At the RPBE level, monoclinic Tb-Mg-Ni compound Tb2Mg3Ni3(001) surface [Cm, #8] shows an adsorption energy of intact N2 (RPBE) of -0.60 eV.